Calculated properties

ZnBe$_2$MgSeS$_3$ in Cm, #8 by hybrid DFT (HSE06) (remark: doubtful: it includes the strain energy of another functional's geometry) -> formation energy referenced to the P-42m phases of MgBe$_2$ZnSe$_4$ and MgBe$_2$ZnS$_4$ 8.444 meV atom⁻¹